DFT results

Q: What does evGW@r²SCAN give for orthorhombic Cs<sub>2</sub>Na<sub>2</sub>HfS<sub>4</sub> (#21)?
A: The calculated smallest direct gap is 5.658 eV.

Task: estimate the DFT (PBEsol) result for cubic PtCo<sub>2</sub> (#227) (up-up-down-down spin configuration).
Answer: density of states within about 0.2 eV of the Fermi level 2.213 states/eV per atom and largest spin moment on one atom 1.235 μB

Task: estimate the mBEEF result for ε1-tricopper germanide.
Answer: formation energy -0.05 eV/atom

Task: estimate the DFT (PBEsol) result for kyanite (Al<sub>2</sub>SiO<sub>5</sub>) (#2) ((100) in-plane biaxial strain of -2.4%).
Answer: calculated smallest direct gap 5.968 eV
Measurements on unstrained Al2SiO5 (kyanite, P-1) find a band gap of 9.4 eV (300 K, normal-incidence specular reflectance).

Q: What does PET-OMat-S (machine-learned potential) give for PdNi3Au3In5 (P3m1)?
A: The volume is 19.7 Å³/atom.

Q: What does mBEEF give for trigonal Sn<sub>2</sub>SiSSe<sub>5</sub> (#156) (cell parameters taken from Sn<sub>2</sub>GeSSe<sub>5</sub>)?
A: The calculated smallest direct gap is 1.072 eV.

Q: What does r2SCAN meta-GGA give for cubic LiBa<sub>4</sub>Ta<sub>3</sub>O<sub>12</sub> (#229)?
A: The onset of strong absorption (10 per μm) is 3.802 eV, the reflectance at 589 nm is 14.82 %, the refractive index at 589 nm is 2.252, the extinction coefficient at 589 nm is 0.000, the refractive index at 193 nm is 1.691 and the extinction coefficient at 193 nm is 1.204.

Q: What does HSE12 give for hexagonal Sr<sub>2</sub>Ag<sub>2</sub>PSb (#187)?
A: The shear modulus (Hill average) is 32.02 GPa, the Young's modulus (Hill average) is 79.54 GPa, the elastic constant C11 is 121.9 GPa, the elastic constant C12 is 47.62 GPa, the elastic constant C13 is 22.48 GPa and the elastic constant C33 is 65.26 GPa.

Q: What does PET-OMat-S (machine-learned potential) give for tetragonal SiGe<sub>3</sub> (#115)?
A: The lowest optical phonon at the zone centre (negative if imaginary) is 88.15 cm⁻¹.

Q: What does DFT (PBEsol) give for B4N3Sb (Amm2)?
A: The density of states within about 0.2 eV of the Fermi level is 0.153 states/eV per atom.

Task: estimate the LDA (VWN) result for Sc5Pt4Sn (P4/mmm) (+2.4% uniaxial strain along [100], other dimensions held).
Answer: density of states within about 0.2 eV of the Fermi level 0.672 states/eV per atom

Q: What does MACE-MPA-0 (machine-learned potential) give for ReNiZn4Cd2 (P4/mmm)?
A: The bulk modulus is 116 GPa.

Task: estimate the DD-r²SCANH result for orthorhombic SiBr<sub>3</sub>At (#31).
Answer: calculated smallest direct gap 5.872 eV

Q: What does r2SCAN meta-GGA give for monoclinic Hg<sub>4</sub>Mg<sub>2</sub>SeTe<sub>5</sub> (#8)?
A: The formation energy is -0.50 eV/atom.

Q: What does DFT (PBEsol) give for rhombohedral Hf<sub>2</sub>Mn<sub>3</sub>Ga (#166) (at a pressure of 20 GPa)?
A: The volume is 13.0 Å³/atom.

Task: estimate the rev-vdW-DF2 result for monoclinic LuIn<sub>2</sub>BiTe<sub>4</sub> (#10).
Answer: calculated band gap 0.00 eV